Simulation summary

formula  space group  system  theory  remark  result
monoclinic ZrO2  P21/c  Cl on O's site next to a vacancy of O, charge 0, spin 1/2, on the O site with 3 Zr at a mean 2.09 Å and the O site with 3 Zr at a mean 2.09 Å, about C1 symmetry, nucleus: Zr with 6 O at 2.03 to 2.32 Å, 4.01 Å from the atom with the most spin  PBEsol on HSE06 geometries  -  integrated spin magnetization in the atom's Voronoi volume -0.015 electrons
rutile tin(IV) oxide  #136  Ir_Sn center, charge +1, spin 1, about D2h symmetry, nucleus: Sn with 6 O at 2.05 to 2.09 Å, 3.21 Å from the atom with the most spin, mean of 2 alike  DFT-HSE06  -  integrated spin magnetization in the atom's Voronoi volume -0.003 electrons; s contribution to the site's PAW-sphere spin magnetisation -0.003 electrons; integrated p spin density inside the atomic PAW sphere -0.002 electrons; d-orbital spin population in the atom's PAW sphere -0.001 electrons
cubic Y2O3  Ia-3  Si on Y's site next to a vacancy of O, charge +2, spin 1/2, on the Y site with 6 O at a mean 2.28 Å, about C1 symmetry, nucleus: Y with 5 O at 2.20 to 2.51 Å, 4.01 Å from the atom with the most spin  DFT-HSE06  -  integrated spin magnetization in the atom's Voronoi volume 0.189 electrons; s contribution to the site's PAW-sphere spin magnetisation 0.013 electrons; integrated p spin density inside the atomic PAW sphere 0.039 electrons; d-orbital spin population in the atom's PAW sphere 0.045 electrons; Nf↑ − Nf↓ in the atom's PAW sphere 0.003 electrons
3C-SiC  F-43m  P on Si's site next to a vacancy of C, 3C polytype, charge 0, spin 1/2, about Cs symmetry, nucleus: Si with 3 C at 1.87 to 1.89 Å, with the most spin  r2SCAN on HSE06 geometries  -  integrated spin magnetization in the atom's Voronoi volume 0.297 electrons
zinc-blende SiGe  F-43m  Fe on Si's site, an ordered alloy, charge -1, spin 5/2, about Td symmetry, nucleus: Fe with 4 Ge at 2.43 Å, part of the defect and with the most spin  DFT-HSE06  the ground state is unsure  integrated spin magnetization in the atom's Voronoi volume 3.894 electrons; s contribution to the site's PAW-sphere spin magnetisation 0.030 electrons; integrated p spin density inside the atomic PAW sphere 0.123 electrons; d-orbital spin population in the atom's PAW sphere 3.436 electrons
diamond cubic Si  Fd-3m  Ga on Si's site next to interstitial Ni, charge 0, spin 1/2, about Cs symmetry, nucleus: Ga with 4 Si at 2.36 to 2.55 Å and 1 Ni at 2.37 Å, part of the defect, 2.37 Å from the atom with the most spin  PBEsol on HSE06 geometries  -  integrated spin magnetization in the atom's Voronoi volume 0.077 electrons
GaAs (gallium monoarsenide)  -  Te_As-V_Ga, charge 0, spin 1, about C3v symmetry, nucleus: Ga with 4 As at 2.44 to 2.47 Å, 2.44 Å from the atom with the most spin, mean of 3 alike  PBEsol on HSE06 geometries  the ground state is unsure; probably depends on the cell's size  integrated spin magnetization in the atom's Voronoi volume 0.010 electrons
GaN (gallium mononitride)  -  In_Ga-F_i, charge 0, spin 1/2, about C1 symmetry, nucleus: F with 2 Ga at 1.86 to 2.01 Å, part of the defect, 2.19 Å from the atom with the most spin  DFT-HSE06  this charge is never the stable one  integrated spin magnetization in the atom's Voronoi volume 0.067 electrons; s contribution to the site's PAW-sphere spin magnetisation 0.003 electrons; integrated p spin density inside the atomic PAW sphere 0.057 electrons